First-principles data

[DFT (r2SCAN)] β-trisilicon tetranitride, C substituting for Si complexed with interstitial O (C_Si–O_i) (remark: some electrons of C_Si–O_i(-6) may be the host's own; C_Si–O_i(-6) may not be converged; C_Si–O_i can rearrange into a lower defect): metastable transition level above valence band (-5/-6) = 5.05 eV
[r2SCAN with HSE06 band edges] Ca3Al2P4 (C2/c), vacancy on the P sublattice (VP), at (0.16, 0.09, 0.94), Wyckoff 8f: emission width at 300 K (hole capture at charge 0) = 0.36 eV
[hybrid DFT (HSE06)] CuV3O8 (P-1), (001) surface, ending in Cu over O, from the bulk band edges: ionization energy = 7.58 eV
[DFT (r2SCAN)] LiB13C2 (Imma), (110) surface, ending in B over C, from the bulk band edges: electron affinity = 2.95 eV